First-principles data

Compound, Symmetry, System, Functional, Remark, Formation enthalpy [eV]
orthorhombic Ta2W3C5, Amm2, "V_W× center (site 2 of 2), 30-atom supercell, referenced to the pure elements", BLYP, doubtful: it includes the strain energy of another functional's geometry, 3.97
monoclinic tin monosulfide, P2_1/m, "V_S× center, 32-atom host supercell, Sn-rich regime", r2SCAN, doubtful: it includes the strain energy of another functional's geometry, 1.21
trigonal PtSnTa2Se8, P3m1, "V_Se× center (site 7 of 8), 36-atom supercell, referenced to the pure elements", OFR2, doubtful: it includes the strain energy of another functional's geometry, 2.58
tetragonal Au9Ag2Sn, P4/mmm, "Ag_Au× center (site 3 of 4), 24-atom supercell, referenced to the pure elements", r2SCAN+SOC, -, -0.10